## individual cobalt atom adsorbed on the (111) surface of silver under an equibiaxial compressive strain of 3%
r2SCAN+rVV10 results
distance to the nearest Ag atom (at its lowest site): 2.56 Å
height above the clean surface's outermost atom (at its lowest site): 1.94 Å
Bader charge (at its lowest site): 0.22 e
magnitude of its Hirshfeld spin moment (at its lowest site): 2.15 μB
energy in the hcp hollow less that in the fcc hollow: 0.001 eV